When Li3YSc2S3Te3 (space group P31m) (-0.8% biaxial strain in the (10-10) plane) is calculated with HSE, the lowest ω_opt(Γ) (< 0 if imaginary) is 65.75 1/cm.